TlSrI3 in Cmcm by HSEsol -> computed minimum direct energy gap 4.20 eV, D_calc 5.37 g/cm3, energy above the lowest-energy combination of other phases 6 meV per atom
tetragonal Al2La2O11Sr3 in I4/mmm, No. 139 by DFT-HSE06 -> computed minimum direct energy gap 4.59 eV
tetragonal BaMnS4 in I-42d, No. 122 by DFT-r2SCAN -> computed minimum direct energy gap 1.63 eV
HfTaTeI7 in P2 by DFT-HSE06 -> computed minimum direct energy gap 0.77 eV